| Crystal | Symmetry | Case | Method | Electronic DOS in a window of about ±0.4 eV centered on the Fermi energy [states/eV per atom] |
|---|---|---|---|---|
| Sn3GeSe8 | C2/m | point defect V_Se⁰ (site 1 of 4), 24-atom cell | LDA | 0.233 |
| TiTaN2 | P-3m1 | neutral N vacancy, 36-atom cell | LDA | 0.566 |
| HfTiCN | I-4m2 | point defect Bi_Ti, 1 in 8 | AM05 | 0.268 |
| AlGa5N4P2 | P3m1 | point defect V_Ga⁰ (site 1 of 5), 36-atom cell | GGA-PBE | 0.095 |